When a slab model of the orthorhombic Pca21 Hf0.5Zr0.5O2 (011) surface (free-standing, 8 cation layers) (c is the polar axis, cation planes alternate between Hf and Zr, added ion pairs (H⁺ on the negative surface, OH⁻ on the positive), 1 per 1×2 cell of 75 Å²) is calculated with r2SCAN+rVV10 (remark: not checked against measurements; sensitive to the arrangement of H; the k-mesh can miss a band edge), the ionization energy at the positive polar face is 5.99 eV, the ionization potential of the negatively polarized surface is 6.63 eV, the χ (P⁺ surface) is 2.43 eV, the χ (P⁻ surface) is 3.07 eV and the theoretical band-gap energy (counting any surface states) is 3.6 eV.

When a substrate-free ZrO2 film 8 cation layers thick, cut parallel to the (011) plane of the monoclinic P21/c crystal (surface loading of 4 H2O for every 38 Å² of each face) is calculated with one-shot HSE06 on r2SCAN+rVV10 orbitals and geometries (remark: this method missed its lab check; some molecules are loosely bound and turn easily; sensitive to the arrangement of H; the k-mesh can miss a band edge), the ionisation energy from the bulk band edge (mean of both faces) is 6.07 eV.

When a freestanding rutile-type TiO2 (P42/mnm) nanosheet with (100) faces and a thickness of 6 cation layers (2×2 slab model with a 54 Å² cross section, 8 H2O added to each of its two faces) is calculated with one-shot HSE06 on r2SCAN+rVV10 orbitals and geometries (remark: this method missed its lab check; some molecules are loosely bound and turn easily; sensitive to the arrangement of H; the k-mesh can miss a band edge), the ionisation energy from the bulk band edge (mean of both faces) is 6.89 eV.

When a free-standing (101) film of 8 cation layers cut from polar orthorhombic (Pca21) HfO2 (polar axis c, with 1 × (O²⁻ added on the positive face and O²⁻ taken off on the negative face) per 36 Å² cell) is calculated with r2SCAN+rVV10 (remark: the same calculation in HSE06 missed its lab check; the k-mesh can miss a band edge), the bulk-referenced IP on the positive side of the polarization is 6.78 eV and the IP (bulk VBM, P⁻ surface) is 5.47 eV.

We ran one-shot HSE06 on r2SCAN+rVV10 orbitals and geometries on a wurtzite AlN (0001) slab model (space group P63mc, 3 cation layers, no substrate) (2×2 supercell, 3 OH⁻ adsorbed on the positive surface and as many H⁺ on the negative surface per 33 Å² cell) (remark: this method missed its lab check; sensitive to the arrangement of H; the k-mesh can miss a band edge) and found that its bulk-referenced IP on the positive side of the polarization is 6.04 eV and its IP (bulk VBM, P⁻ surface) is 5.20 eV.

When a freestanding rutile-type GeO2 (P42/mnm) nanosheet with (101) faces and a thickness of 6 cation layers (2×1 slab model with a 46 Å² cross section, 2 HCl added to each of its two faces) is calculated with r2SCAN+rVV10 (remark: the same calculation in HSE06 missed its lab check; sensitive to the arrangement of H; the k-mesh can miss a band edge), the ionisation energy from the bulk band edge (mean of both faces) is 8.04 eV.